DFT results

crystal & system & theory & remark & result \\
\hline
reaction Cu(hfac)* + H* → Cu* + Hhfac* on Al-terminated θ-CuAl2(001) & Hhfac: hexafluoroacetylacetone (enol), hfac: hexafluoroacetylacetonate & harmonic transition-state theory on r²SCAN+rVV10//rev-vdW-DF2 & the same calculation in rev-vdW-DF2 missed its lab check on barriers; a lower path, on which other bonds change too, may exist & log10 of the forward rate constant in s⁻¹ (200 °C, per site at unit coverages) -4.1; log10 of the forward rate constant in s⁻¹ (300 °C, per site at unit coverages) -1.1; log10 of the forward rate constant in s⁻¹ (400 °C, per site at unit coverages) 1.0 \\
reaction CpH* → (Cp)* + H* on Ni/Si-terminated NiSi(010) (axes b < a < c) & - & harmonic transition-state theory on r²SCAN+rVV10//rev-vdW-DF2 & the same calculation in rev-vdW-DF2 missed its lab check on barriers & log10 of the forward rate constant in s⁻¹ (200 °C) 4.6; log10 of the forward rate constant in s⁻¹ (300 °C) 6.2; log10 of the forward rate constant in s⁻¹ (400 °C) 7.3; log10 of the backward rate constant in s⁻¹ (300 °C, per site at unit coverages) 4.8; log10 of the reaction probability per collision from the gas (300 °C) 0.0 \\
reaction W((CH3)3CN)2(N(CH3)2)2* → W(CH3C(CH2)(CH3)N)((CH3)3CN)(N(CH3)2)2* + H* on W(110) & - & harmonic transition-state theory on RPBE//rev-vdW-DF2 & - & log10 of the forward rate constant in s⁻¹ (200 °C) 7.1; log10 of the forward rate constant in s⁻¹ (300 °C) 8.2; log10 of the forward rate constant in s⁻¹ (400 °C) 8.9; log10 of the backward rate constant in s⁻¹ (300 °C, per site at unit coverages) 2.6; log10 of the reaction probability per collision from the gas (300 °C) -9.9 \\
the reaction CCHCHC* → 2 CHC* on N/Ti-terminated TiN(100) & - & harmonic transition-state theory on r²SCAN+rVV10//rev-vdW-DF2 & the same calculation in rev-vdW-DF2 missed its lab check on barriers; a much lower path may exist & log10 of the forward rate constant in s⁻¹ (200 °C) -4.4; log10 of the forward rate constant in s⁻¹ (300 °C) -0.8; log10 of the forward rate constant in s⁻¹ (400 °C) 1.7; log10 of the backward rate constant in s⁻¹ (300 °C, per site at unit coverages) 2.6 \\